Task: estimate the r2SCAN result for Au10SnSr (space group Pmmm).
Answer: nearest neighbours (Au–Au) 2.75 Å, nearest neighbours (Au–Sn) 3.04 Å and nearest neighbours (Sr–Au) 3.28 Å